Simulation summary

We ran r²SCAN+D3(BJ) on Li substituting for Cu (site 1 of 2) in kesterite Cu2ZnSnSe4 in I-4 (1 in 8) and found that its substitution energy is -1.93 eV.
We ran HSE06 on C_N in Ca3WN3 in P63/m (1 in 12) and found that its substitution energy is 1.85 eV.
We ran r2SCAN on Ga substituting for Si (site 1 of 3) in TiCo6Si6 in P-31m (1 in 18) (remark: doubtful: it includes the strain energy of another functional's geometry) and found that its substitution energy is 0.89 eV.
We ran r2SCAN on Zn substituting for Mg (site 4 of 4) in Ca3Mg7Ag4 in C2/m (1 in 21) and found that its substitution energy is -0.03 eV.
We ran PET-OMat-S (machine-learned potential) on Re_Ca in cubic pyrochlore calcium pyrotantalate (1 in 8) and found that its substitution energy is 8.26 eV.
When Y_Sr in strontium metavanadate in C2/m (1 in 6) is calculated with PBEsol, the substitution energy is -1.17 eV.
When Au substituting for Cu in NiCuAl2 in Fm-3m (1 in 8) is calculated with PET-OMat-S (machine-learned potential), the substitution energy is 0.22 eV.
We ran r²SCAN+SOC on Si_Al (14-fold site) in ScTiNi4Al2 in P4/mmm (1 in 8) (remark: doubtful: it includes the strain energy of another functional's geometry) and found that its substitution energy is 0.04 eV.
When Zn_Si in IrNiSi in F-43m (1 in 8) is calculated with HSE06 (remark: doubtful), the substitution energy is 3.04 eV.
We ran HSE06 on S_P in Ba8Pd3P in R-3m (1 in 4) and found that its substitution energy is -1.64 eV.
We ran r2SCAN on B_O in Zr6NO in P-31c (1 in 4) and found that its substitution energy is 5.52 eV.
We ran PBEsol on Ni_Pd in ZrPdIn5 in P4/mmm (1 in 4) and found that its substitution energy is 0.69 eV.
When Ge substituting for Ga in LaRhGa in P4/nmm (1 in 8) is calculated with r²SCAN+rVV10+SOC, the substitution energy is -0.38 eV.
We ran r2SCAN on Sn_Ge in Ca2GeS4 in Ama2 (1 in 4) and found that its substitution energy is 0.23 eV.
We ran r2SCAN on substitutional vanadium on the cadmium site in wurtzite cadmium telluride (1 in 18) (remark: doubtful: the run may have ended in a false, metastable or unconverged electronic or spin state) and found that its substitution energy is 1.09 eV.
When Cu_Zn in Mg5AgZn2 in Fmmm (1 in 8) is calculated with PET-OMAD-S (machine-learned potential), the substitution energy is -0.01 eV.
When Hf_Sc (next to 2 Cu and 10 Ga) in Sc3Cu2Ga9 in C2/m (1 in 6) is calculated with r2SCAN, the substitution energy is 0.84 eV.
When Sr_Y in Y3AuAl3Ge2 in P31m (1 in 9) is calculated with PET-OMAD-S (machine-learned potential), the substitution energy is 0.80 eV.
We ran r2SCAN on Al substituting for Mg in MgZn4S4Se in Imm2 (1 in 5) and found that its substitution energy is 2.57 eV.
When Cd_Al in Nb6WAl in Pm-3 (1 in 4) is calculated with OFR2, the substitution energy is 1.47 eV.
We ran PBEsol on Zn_Al in ScCu4Al in F-43m (1 in 4) and found that its substitution energy is 0.45 eV.
We ran HSE06 on Cu_Ga in CoGaSn in F-43m (1 in 8) and found that its substitution energy is 0.94 eV.
When S_Br in Sr3AsClBr2 in P4/mmm (1 in 8) is calculated with HSE06 (remark: doubtful: it includes the strain energy of another functional's geometry), the substitution energy is 1.87 eV.
We ran SevenNet-0 (machine-learned potential) on Ge substituting for Al (next to 12 Al) in AuAl7 in Fm-3m (1 in 56) and found that its substitution energy is 0.19 eV.